Calculated properties

Compound; Symmetry; Theory; Shear modulus G [GPa]; Young's modulus of elasticity [GPa]
D022-TiGa3; I4/mmm; DFT-r2SCAN; 84; 203
PrAuZn; Pnma; r²SCAN+rVV10; 22; 61
Cd4ZnS5; Cmc21; DFT-r2SCAN; 20; 53
breathing pyrochlore Cr₄InCuS₈; -; DFT-r2SCAN; 41; 107
Zr5Hg3; P4/mmm; DFT-r2SCAN; 34; 92
AuNaTe; P6₃/mmc; DFT-r2SCAN; 11; 31
RbCu4S3; P4/mmm; DFT-r2SCAN; 23; 59
Pd₆La₂P₃; P6̄2m; DFT-r2SCAN; 49; 130
Ti₃C₂N; Immm; DFT-r2SCAN; 214; 511
V₆Cu₇O₁₉; P1̄; r²SCAN+U+rVV10; 33; 91
Nb₆Mn₃O₁₁; P3̄m1; DFT-r2SCAN; 76; 201
CuY₂Si; Amm2; r²SCAN+rVV10; 50; 123
AlCuSeS; Cc; DFT-r2SCAN; 35; 91
In₃MgK; I4̄m2; DFT-r2SCAN; 18; 46
Ca2Pd3Ga; R-3m; DFT-r2SCAN; 37; 98
CuLa₃GeSe₇; P6₃; r²SCAN+rVV10; 30; 78